Simulation summary

DFT (LDA) predicts that BaPdO2 [P4/mmm] has a Fermi velocity averaged over the Fermi surface of 2.919 10⁵ m/s.

rev-vdW-DF2 predicts that WAsBr [P-6m2, #187] has an a of 3.148 Å, a cell length c of 13.88 Å, a density of 9.447 g/cm3, an average nearest-neighbor distance of 2.640 Å, a minimum first-shell coordination distance d_min of W of 2.611 Å and a maximum first-shell W–neighbour separation r_max of 2.669 Å.